Calculated properties

At the DFT-LDA level, Al3 Cu3 Hf3 Ir1 Ni2 (space group Imm2) shows a D(E) averaged from about 0.4 eV below to about 0.4 eV above EF of 0.480 states/eV per atom.
According to r2SCAN meta-GGA, Pb2 Se6 Sn1 Ta3 (space group P-62m) has a D(E) averaged from about 0.4 eV below to about 0.4 eV above EF of 0.405 states/eV per atom, a highest zone-center phonon frequency of the computed cell of 275.8 1/cm and a formation energy referenced to the P-6m2 phases of TaSnSe2 and TaPbSe2 of 0.933 meV/atom.
According to r2SCAN+D3(BJ)-ATM, corundum-type vanadium sesquioxide has a D(E) averaged from about 0.4 eV below to about 0.4 eV above EF of 0.485 states/eV per atom, a near-EF spin polarization of 99.04 % and a largest local spin magnetic moment μ_spin of 1.656 μB. As measured, it has an ordered moment of 1.2 μB (for V).
According to HSE06 hybrid DFT, Cu2 In6 La1 Y1 (space group Amm2) has a D(E) averaged from about 0.4 eV below to about 0.4 eV above EF of 0.232 states/eV per atom, a highest zone-center phonon frequency of the computed cell of 228.4 1/cm and a formation energy referenced to the I4mm phases of LaCuIn3 and YCuIn3 of 3.713 meV/atom.
At the MS-PBEl level, Ge1 Pb1 Sn8 (space group P4/m) (remark: doubtful) shows a D(E) averaged from about 0.4 eV below to about 0.4 eV above EF of 0.430 states/eV per atom.
According to r2SCAN+SOC, Bi4 Sc7 Zr1 (space group I-42m) (cell parameters taken from ZrSc7Sb4) has a D(E) averaged from about 0.4 eV below to about 0.4 eV above EF of 0.795 states/eV per atom.
At the r2SCAN+D3(BJ)-ATM level, spinel CuGa2O4 (space group Fd-3m) (remark: doubtful: the cell's symmetry or starting geometry may have kept it from a lower structure) shows a D(E) averaged from about 0.4 eV below to about 0.4 eV above EF of 0.421 states/eV per atom.
According to HISS, Ag3 Cu1 Sn2 Y4 (space group Cm) has a D(E) averaged from about 0.4 eV below to about 0.4 eV above EF of 0.524 states/eV per atom.